Simulation summary

* anatase (titanium(IV) oxide), biaxial ε_∥ = -3%, (001) plane: PET-OMat-S (machine-learned potential) strain-induced change in total energy 17.30 meV/atom, avg. in-plane stress (+ = tension) -7.500 GPa
* PdAg2O2 [Immm], (010) plane strained biaxially by +2%, remaining dimensions unchanged: r2SCAN+rVV10 strain-induced change in total energy 6.985 meV/atom, avg. in-plane stress (+ = tension) 4.171 GPa
* SnCr2Nb6 [Imm2], biaxial ε_∥ = +1.5%, (001) plane: PET-MAD-S 1.6 (machine-learned potential) strain-induced change in total energy 5.090 meV/atom, avg. in-plane stress (+ = tension) 3.096 GPa
* silicon tetrahydride (SiH4) [I-43m], biaxial ε_∥ = -0.8%, (111) plane: MACE-MPA-0+D3(BJ) (machine-learned potential) strain-induced change in total energy 0.059 meV/atom, avg. in-plane stress (+ = tension) -0.098 GPa
* zinc blende gallium(III) antimonide [F-43m], biaxial ε_∥ = -0.8%, (001) plane: PET-OMAD-S (machine-learned potential) strain-induced change in total energy 0.824 meV/atom, avg. in-plane stress (+ = tension) -0.579 GPa
* BaAg2SiO3Se [Cmm2], +1% biaxial strain in the (100) plane: PBEsol strain-induced change in total energy 0.922 meV/atom, avg. in-plane stress (+ = tension) 0.835 GPa
* CaV2O6 [C2/m], -2.4% biaxial strain in the (001) plane: r2SCAN strain-induced change in total energy 5.462 meV/atom, avg. in-plane stress (+ = tension) -2.429 GPa
* NiTa7 [Im-3m], (110) plane strained biaxially by +2.25%, remaining dimensions unchanged: r2SCAN (remark: doubtful) strain-induced change in total energy 22.16 meV/atom
* Mo3ZrS8 [Imm2], (010) plane strained biaxially by +2%, remaining dimensions unchanged: GFN1-xTB (tight binding) (remark: doubtful: it relaxed to a cell whose proportions differ from the given one's by over 8%) strain-induced change in total energy 8.182 meV/atom, avg. in-plane stress (+ = tension) 3.362 GPa
* Fe7Pt [Cmmm], -2% biaxial strain in the (010) plane: PET-OMat-S (machine-learned potential) strain-induced change in total energy 10.60 meV/atom, avg. in-plane stress (+ = tension) -7.152 GPa
* Sn3Au3CuAg [P3m1], biaxial ε_∥ = -1.5%, (10-10) plane: PET-OMat-S (machine-learned potential) strain-induced change in total energy 2.043 meV/atom, avg. in-plane stress (+ = tension) -1.049 GPa
* Na3Ba3Sb2Bi [P-62m], +3.6% shear strain between [11-20] and [0001]: PET-OMAD-S (machine-learned potential) strain-induced change in total energy 3.044 meV/atom, τ_shear 0.785 GPa
* SnLa4Se3 [I4/mmm], ε = -2.25% along [110], all other strain components zero: PET-OMat-S (machine-learned potential) strain-induced change in total energy 4.883 meV/atom, uniaxial tensile stress (negative in compression) -2.340 GPa
* Mn5CoNi [R3m], -2% biaxial strain in the (0001) plane: MEAM (force field) strain-induced change in total energy 8.307 meV/atom, avg. in-plane stress (+ = tension) -5.849 GPa
* ordered Sc0.6In0.2Ga0.2N [Imm2], biaxial ε_∥ = -4.5%, (001) plane: MACE-MPA-0 (machine-learned potential) strain-induced change in total energy 66.58 meV/atom, avg. in-plane stress (+ = tension) -21.96 GPa
* BaCaMnCoO5 [I4/mmm], +2% uniaxial strain along [001], other dimensions held: PBEsol (remark: doubtful) strain-induced change in total energy 2.593 meV/atom, uniaxial tensile stress (negative in compression) 3.755 GPa
* AuNi2ZrHf [Cmmm], biaxial ε_∥ = +2%, (001) plane: BEEF-vdW strain-induced change in total energy 8.062 meV/atom, avg. in-plane stress (+ = tension) 3.626 GPa
* InZr2N [P63/mmc], biaxial ε_∥ = +1.6%, (0001) plane: HISS (remark: doubtful) strain-induced change in total energy 8.095 meV/atom
* ordered Mg0.5Zn0.5MoO4 [P2], under +1.5% shear between [010] and [001]: r2SCAN strain-induced change in total energy 0.375 meV/atom, τ_shear 0.756 GPa
* Föppl-structure dilithium peroxide, (10-10) plane strained biaxially by -4.5%, remaining dimensions unchanged: r2SCAN strain-induced change in total energy 27.84 meV/atom, avg. in-plane stress (+ = tension) -12.30 GPa
* ordered Sn0.5Si0.5O2 [P312], biaxial ε_∥ = -3%, (0001) plane: rigid-ion Morse (force field) strain-induced change in total energy 15.61 meV/atom, avg. in-plane stress (+ = tension) -3.808 GPa
* Al2AgCuTe4 [P1], (001) plane strained biaxially by +3%, remaining dimensions unchanged: r2SCAN strain-induced change in total energy 17.06 meV/atom, avg. in-plane stress (+ = tension) 2.940 GPa
* ordered In0.8Ga0.2N [I-4], biaxial ε_∥ = -1.2%, (001) plane: PET-OMat-S+D3(BJ) (machine-learned potential) strain-induced change in total energy 2.109 meV/atom, avg. in-plane stress (+ = tension) -1.964 GPa
* Pt4Ag3Sn [I4/mmm], +2.4% biaxial strain in the (110) plane: PBEsol strain-induced change in total energy 14.70 meV/atom, avg. in-plane stress (+ = tension) 5.975 GPa